DFT results

r²SCAN run on fcc Ir symmetric tilt Σ5 (210)/[001] GB with In solute, preferred segregation site, areal solute density 1/0.83 nm⁻² finished: shortest In-Ir distance from the solute = 2.85 Å, Bader charge of the In solute = 1.00 e, Voronoi volume of the In solute = 17.8 Å³